Q: What does r2SCANh give for AlGa₂InSbAs₃ (space group Amm2, No. 38) (remark: doubtful: it includes the strain energy of another functional's geometry)?
A: The enthalpy of mixing ΔH_mix from the Amm2 end members InGa₂AlSb₄ and InGa₂AlAs₄ is 47.85 meV per atom.